Calculations on monoclinic Ca2 N8 Si5 in Cc, no. 9 with HSE06 yield a calculated smallest valence-to-conduction band separation at the same k-point of 4.90 eV.